Simulation summary

Compound	System	Functional	Remark	Result
a regular Ge-Ge bond with added F near the interface of GeO2 on Ge(001)	1.1 Å into the Ge from interface 1	hybrid DFT (HSE06)	one site in one model; not checked against measurements	reaction energy ΔE for passivation with a reservoir of F₂ molecules (Fermi level in the middle of the germanium band gap, negative when exothermic) -2.34 eV; E(products) − E(reactants) for passivation by HF yielding 1/2 H₂, with ε_F at germanium midgap 0.57 eV
O vacancy with added F near the interface of orthorhombic Hf₀.₅Zr₀.₅O₂(100) on amorphous SiO₂	1.8 Å from interface 1, on the orthorhombic Hf₀.₅Zr₀.₅O₂ side	HISS	one site in one model; the defect moves or rebonds away from this site; not checked against measurements	passivation energy ΔE_pass relative to gas-phase F₂ (negative = exothermic), E_F at midgap of orthorhombic Hf₀.₅Zr₀.₅O₂ -2.98 eV; passivation reaction energy (negative if exothermic) from HF, releasing 1/2 H2 (Fermi level at mid-gap of orthorhombic Hf0.5Zr0.5O2) 0.06 eV